We ran DFT (r2SCAN) on cubic Co<sub>21</sub>Ge<sub>2</sub>B<sub>6</sub> [Fm-3m, No. 225] and found that its heat of formation is -0.1 eV atom⁻¹.
We ran DFT (r2SCAN) on orthorhombic La<sub>5</sub>AsTe<sub>4</sub> [Immm, No. 71] and found that its heat of formation is -1.9 eV atom⁻¹.
We ran r²SCAN+rVV10 on orthorhombic LuPdGa [Pnma, No. 62] and found that its heat of formation is -0.9 eV atom⁻¹.
When rhombohedral Ca<sub>2</sub>Al<sub>3</sub>Ge [R-3m, No. 166] is calculated with r²SCAN+rVV10, the heat of formation is -0.4 eV atom⁻¹.
When tetragonal CuMg<sub>2</sub>GaS<sub>4</sub> [I-42m, No. 121] is calculated with DFT (r2SCAN), the heat of formation is -1.2 eV atom⁻¹.
We ran r²SCANh on monoclinic CsAg<sub>3</sub>Se<sub>2</sub> [C2/m, No. 12] and found that its heat of formation is -0.6 eV atom⁻¹.
We ran DFT (r2SCAN) on Ru2O5 [C2/c] and found that its heat of formation is -1.0 eV atom⁻¹.
When KLaTe2 [R-3m] is calculated with hybrid DFT (HSE06), the heat of formation is -1.7 eV atom⁻¹.
When monoclinic Sc<sub>5</sub>SbSe<sub>4</sub> [C2/m, No. 12] is calculated with DFT (r2SCAN), the heat of formation is -1.7 eV atom⁻¹.
We ran r²SCAN+rVV10 on BiTe2 [C2/m] and found that its heat of formation is -0.2 eV atom⁻¹.
When Y3Au3Sb4 [I-43d] is calculated with r²SCAN0, the heat of formation is -1.0 eV atom⁻¹.
When Li2Ni2Si [R-3m] is calculated with DFT (r2SCAN), the heat of formation is -0.3 eV atom⁻¹.
We ran r²SCAN+U on monoclinic NaMn<sub>2</sub>Mo<sub>2</sub>O<sub>10</sub>H<sub>3</sub> [C2/m, No. 12] and found that its heat of formation is -1.9 eV atom⁻¹.
When monoclinic Zr<sub>2</sub>TaC<sub>2</sub> [C2/m, No. 12] is calculated with DFT (r2SCAN), the heat of formation is -0.8 eV atom⁻¹.
When rhombohedral Nb<sub>7</sub>Rh [R-3m, No. 166] is calculated with DFT (r2SCAN), the heat of formation is -0.2 eV atom⁻¹.
We ran DFT (r2SCAN) on orthorhombic La<sub>3</sub>Pd<sub>5</sub> [Cmcm, No. 63] and found that its heat of formation is -0.8 eV atom⁻¹.
We ran DFT (r2SCAN) on tetragonal Li<sub>2</sub>SrAg<sub>2</sub> [P4/mmm, No. 123] and found that its heat of formation is -0.2 eV atom⁻¹.
When CuMg2InSe4 [Cm] is calculated with DFT (r2SCAN), the heat of formation is -1.0 eV atom⁻¹.
We ran DFT (r2SCAN) on tetragonal Cu<sub>2</sub>BeSnTe<sub>4</sub> [I-4, No. 82] and found that its heat of formation is -0.2 eV atom⁻¹.
When black phosphorus (P) [Cmce, No. 64] is calculated with DFT (r2SCAN), the heat of formation is 0.0 eV atom⁻¹. As measured, P (red) has a formation enthalpy of -18 kJ/mol (298 K).
We ran DFT (r2SCAN) on beta-Tl (ISPIN = 1) and found that its heat of formation is 0.0 eV atom⁻¹.
When Rb2Zn2O3 [P21/c] is calculated with vdW-DF3-opt2, the heat of formation is -1.5 eV atom⁻¹.
We ran r²SCANh on hexagonal InGaSe<sub>3</sub> [P6<sub>1</sub>, No. 169] and found that its heat of formation is -0.7 eV atom⁻¹.
When RuB2 [Pnma] is calculated with r²SCAN+rVV10, the heat of formation is -0.2 eV atom⁻¹.